Calculated properties

Task: estimate the r²SCAN+rVV10 result for In$_4$Ga in I4/m.
Answer: K$_0$ 47 GPa

Q: What does DFT (r2SCAN) give for Ag$_6$PbSnGe$_6$Si$_2$P$_{12}$ in Cm?
A: The calculated band gap is 0.52 eV.

Q: What does DFT (r2SCAN) give for Ca3MgTa2N6 in C2/m?
A: The modulus of rigidity (G) is 130 GPa and the modulus of elasticity is 312 GPa.

Task: estimate the G0W0 from r²SCAN result for HfZrN2 in R-3m.
Answer: τ$_e$ at 2 eV (G₀W₀) 7.5 fs, single-shot GW inelastic MFP of excited electrons at 2 eV 6.6 nm, single-shot GW inelastic MFP of excited electrons at 5 eV 1.0 nm, inelastic lifetime τ of 2 eV holes in the G0W0 approximation 5.8 fs and hole λ$_{inel}$ (2 eV, G₀W₀) 5.6 nm

Q: What does DFT (r2SCAN) give for Hf$_5$Zr$_3$Ti in P$\bar{6}$2m (remark: the magnetic order is undecided)?
A: The site magnetic moment (max.) is 0.36 μB, the μ$_{0M}$ is 0.01 T, the modulus of the electron spin polarization P(E$_F$) is 4 % and the lowest energy among non-FM spin configurations, referenced to FM is 2 meV per magnetic atom.

Task: estimate the r²SCAN+rVV10 result for Y15Bi4Mg5AsSe15 in P4/mmm.
Answer: modulus of rigidity (G) 36 GPa and modulus of elasticity 92 GPa

Q: What does r²SCAN, intrinsic part, bands filled at 300 K give for PoTe in Cmcm?
A: The spin Hall conductivity (r2SCAN) is 166 ħ/e S/cm.

Q: What does hybrid DFT (HSE06) give for Hf$_3$Co$_2$Cu$_2$Bi$_4$ in P$\bar{4}$m2?
A: The calculated band gap is 0.15 eV.

Task: estimate the anisotropic Eliashberg theory in r²SCAN result for SmAgBi$_2$ in P4/nmm.
Answer: r2SCAN superconducting critical temperature from the anisotropic Eliashberg equations 0.2 K

Q: What does DFT (r2SCAN) give for TiNb$_3$O$_6$ in R$\bar{3}$?
A: The α$_V$/3 at 300 K (r2SCAN, full QHA) is 5.1 ×10⁻⁶ K⁻¹ and the r²SCAN fraction of the positive part of CTE(300 K) compensated by modes with γ$_i$ < 0 is 1 %.

Task: estimate the rev-vdW-DF2 result for MoO3-II in P21/m.
Answer: net spin moment 0.00 μ_B/atom

Task: estimate the r²SCAN+rVV10 result for Cu2CdSiTeSe3 in Cm.
Answer: net spin moment 0.00 μ_B/atom

Q: What does DFT (r2SCAN) give for MgZn$_3$S$_4$ in P$\bar{4}$3m (temperature: 300)?
A: The phonon thermal conductivity along the c axis at 300 K from r2SCAN Boltzmann transport calculations is 18.67 W/mK and the increase in κ$_L$ from natural abundance to isotopically pure at 300 K in r2SCAN is 3.7 %.

Task: estimate the MPB, on r²SCAN with the gap of HSE06 result for Lu$_2$Mg$_2$BeHfTi$_2$O$_{12}$ in I4$_1$/acd.
Answer: min. wavelength for anomalous dispersion (negative β$_2$) in a waveguide 594 nm

Q: What does r²SCAN+rVV10 give for the (110) K$_2$NaGaH$_2$F$_4$ surface in I4/mmm?
A: The surface energy σ is 0.40 J/m2.

Task: estimate the Meep, on r²SCAN+U with the gap of HSE06 result for Cu$_3$TaO$_4$ in I23.
Answer: extinction ratio of the wire grid at 193 nm 23.0 dB and WGP transmittance at 193 nm 30 %